Simulation summary

compound, symmetry, theory, result
LaCo6Sn4, No. 187, r²SCAN, Sn 5s orbital occupancy per atom 1.4; normalized first moment of the occupied Sn 5s projected density of states about E_F -7.93 eV; Sn 5p orbital occupancy per atom 3.0; normalized first moment of the occupied Sn 5p projected density of states about E_F -3.29 eV
γ-Sr2GeSe4, -, r2SCAN+rVV10, Ge 4s orbital occupancy per atom 1.3; Ge 4s-band center vs. VBM (occupied states) -9.04 eV; Ge 4p orbital occupancy per atom 2.3; Se 4p orbital occupancy per atom 4.9; Se 4p-band center vs. VBM (occupied states) -1.57 eV
BaBeNpS4, No. 11, r²SCAN, Ba 5p orbital occupancy per atom 6.0; Ba 5p-band center vs. VBM (occupied states) -12.71 eV; Np 6d orbital occupancy per atom 2.2; Np 5f orbital occupancy per atom 3.9; Np 5f-band center vs. VBM (occupied states) -1.28 eV; S 3p orbital occupancy per atom 4.7
Mg4PdPt, No. 12, r²SCAN, Pd 4d orbital occupancy per atom 9.7; normalized first moment of the occupied Pd 4d projected density of states about E_F -3.21 eV; Pt 5d orbital occupancy per atom 9.5; normalized first moment of the occupied Pt 5d projected density of states about E_F -3.34 eV
VMn2Ni9, No. 123, r²SCAN, V 3d orbital occupancy per atom 4.0; normalized first moment of the occupied V 3d projected density of states about E_F -2.75 eV; Mn 3d orbital occupancy per atom 5.7; normalized first moment of the occupied Mn 3d projected density of states about E_F -2.65 eV; Ni 3d orbital occupancy per atom 8.8; normalized first moment of the occupied Ni 3d projected density of states about E_F -2.26 eV
Zr2Rh5GaB2, No. 127, r²SCAN, Ga 4p orbital occupancy per atom 2.3; normalized first moment of the occupied Ga 4p projected density of states about E_F -3.86 eV; B 2p orbital occupancy per atom 2.5; normalized first moment of the occupied B 2p projected density of states about E_F -4.80 eV
C3H2AgN3O2, No. 14, r2SCAN+rVV10, Ag 4d orbital occupancy per atom 9.9; Ag 4d-band center vs. VBM (occupied states) -2.09 eV; C 2p orbital occupancy per atom 2.1; C 2p-band center vs. VBM (occupied states) -6.27 eV; O 2p orbital occupancy per atom 4.6; O 2p-band center vs. VBM (occupied states) -4.49 eV
Cs2PbNpS4, P2/m, r2SCAN+rVV10, Np 5f orbital occupancy per atom 3.9; Np 5f-band center vs. VBM (occupied states) -0.90 eV; S 3p orbital occupancy per atom 4.8; S 3p-band center vs. VBM (occupied states) -2.05 eV
Y2CoRuSi2, P-4m2, r²SCAN, Si 3p orbital occupancy per atom 3.0; normalized first moment of the occupied Si 3p projected density of states about E_F -3.23 eV
Sr11LaFe6Mo6O36, No. 1, r2SCAN+U, Mo 4d orbital occupancy per atom 3.6; Mo 4d-band center vs. VBM (occupied states) -5.12 eV; O 2p orbital occupancy per atom 5.1; O 2p-band center vs. VBM (occupied states) -3.92 eV
La2Cu3SnGe4, No. 115, r²SCAN, Sn 5s orbital occupancy per atom 1.3; normalized first moment of the occupied Sn 5s projected density of states about E_F -8.47 eV; Sn 5p orbital occupancy per atom 2.5; normalized first moment of the occupied Sn 5p projected density of states about E_F -4.74 eV; Ge 4s orbital occupancy per atom 1.4; normalized first moment of the occupied Ge 4s projected density of states about E_F -8.93 eV
Sr2Pd3GaSi4, No. 115, r²SCAN, Pd 4d orbital occupancy per atom 9.3; normalized first moment of the occupied Pd 4d projected density of states about E_F -3.90 eV; Ga 4s orbital occupancy per atom 1.1; normalized first moment of the occupied Ga 4s projected density of states about E_F -7.19 eV; Ga 4p orbital occupancy per atom 2.3; normalized first moment of the occupied Ga 4p projected density of states about E_F -4.10 eV
MnTaTe5, Cmcm, r2SCAN+rVV10, Te 5p orbital occupancy per atom 4.2; normalized first moment of the occupied Te 5p projected density of states about E_F -3.08 eV
MnGe2Cl6, No. 12, r2SCAN+U+rVV10, Mn 3d orbital occupancy per atom 5.2; Mn 3d-band center vs. VBM (occupied states) -2.99 eV; Ge 4s orbital occupancy per atom 1.9; Ge 4s-band center vs. VBM (occupied states) -5.58 eV; Ge 4p orbital occupancy per atom 1.5; Cl 3p orbital occupancy per atom 5.4
Pb2ZrF8, No. 62, r²SCAN, F 2p orbital occupancy per atom 5.6; F 2p-band center vs. VBM (occupied states) -2.20 eV
Sr2La2MgTi3O12, No. 14, r²SCAN, La 5d orbital occupancy per atom 1.2; La 5d-band center vs. VBM (occupied states) -2.41 eV; La 4f orbital occupancy per atom 0.2; La 4f-band center vs. VBM (occupied states) -1.43 eV; Ti 3d orbital occupancy per atom 2.0; Ti 3d-band center vs. VBM (occupied states) -3.37 eV